Formula; Space group; Method; Remark; Formation energy referenced to the Pm phases of SnGe5N8 and SnSi5N8 [meV/atom]
SnSi3Ge2N8; Pm; DFT-LDA; doubtful: it includes the strain energy of another functional's geometry; 11.11